Formula & Symmetry & Case & Theory & DOS within ~0.4 eV of EF [states/eV per atom] \\
\hline
Au₂Sn₃ & No. 167 & Pt replacing Au, 1/12 substitution & DFT-HSE06 & 0.378 \\